DFT results

Task: estimate the DFT-r2SCAN result for Pd12Sb3Zn (P4/mmm, tetragonal).
Answer: shear modulus 52.7 GPa, Young's modulus 142 GPa, Poisson ratio 0.35, density 11.2 g/cm³, hydrostatic bulk modulus 161 GPa and universal anisotropy index 0.24